Simulation summary

Q: What does mBEEF give for C30H12S4 in P-1 (remark: doubtful)?
A: The mh* (harmonic average over directions) is 7.424 m_e.

Task: estimate the PET-OMAD-S+D3(BJ) (machine-learned potential) result for BiGaSeO6 in P312 (lattice fixed to that of BiGaTeO6).
Answer: stiffness matrix element C44 56.19 GPa, polycrystalline Poisson's ratio ν (Hill average) 0.265, isotropic aggregate VP 5.157 km s⁻¹, transverse acoustic velocity vT in polycrystalline form 2.916 km s⁻¹ and Debye temperature ΘD from the average sound velocity 411.8 K